Formula, Symmetry, Method, Result
CsLiMnCl4, P21/m, r2SCAN+U+rVV10, b-axis electron effective mass 2.9 mₑ; effective electron mass at 6° to the a direction 3.5 mₑ; effective mass of electrons at an angle of 6° to the normal of the ab plane 7.2 mₑ
Ba₃V(BO₃)₃, R-3, r2SCAN+U, electron effective mass along c 3.2 mₑ
Cs₂TlYCl₆, P2₁/c, r2SCAN+rVV10, b-axis electron effective mass 0.73 mₑ; effective electron mass at 17° to the a direction 1.2 mₑ; effective mass of electrons at an angle of 17° to the normal of the ab plane 1.8 mₑ
Na3La2NdTe6, C2/m, r2SCAN+rVV10, effective mass of electrons at an angle of 5° to the normal of the ab plane 0.55 mₑ; conduction-band effective mass normal to that direction 0.47 mₑ
CrPaS₄, C2/c, r2SCAN meta-GGA, electron effective mass m* along a direction tilted 15° from the reciprocal axis a* 1.9 mₑ; b-axis electron effective mass 4.1 mₑ; conduction-band effective mass at 15° from the c axis 10 mₑ
LiTlCrO4, P63, r2SCAN meta-GGA, electron mass m* in the basal (ab) plane 4.2 mₑ; electron effective mass along c 3.4 mₑ
CsIn₃Br₈, P-3m1, r2SCAN+rVV10, electron mass m* in the basal (ab) plane 0.32 mₑ; electron effective mass along c 1.6 mₑ
K₃Sc₃USe₈, R-3m, r2SCAN+rVV10, electron mass m* in the basal (ab) plane 1.8 mₑ